Calculated properties

At the r2SCAN ΔSCF on r2SCAN+rVV10 geometries level, an O atom (in C2H6GaO3; bonded to C and O) of the adsorbed product of the step O-GaMe2* + O3 → O-GaMe(OOOMe)* (earlier: GaMe3 binds at O-H and loses Me as CH4) on hydroxylated α-cristobalite SiO<sub>2</sub>(101) (single silanols, 4.9 OH/nm²) (adsorbed at an areal density of 0.61/nm²) (remark: its lab check passed, but had no case like this; the product may have lower forms) shows an O 1s binding energy (referenced to the vacuum level of the adsorbate-free surface, calibrated to one measured line) of 538.99 eV, a ΔE<sub>B</sub>(O 1s) relative to the substrate line of 1.01 eV, an initial-state contribution to the O 1s core-level shift relative to the substrate peak of 1.30 eV and a core-hole screening contribution to the O 1s BE shift relative to the substrate signal of -0.29 eV.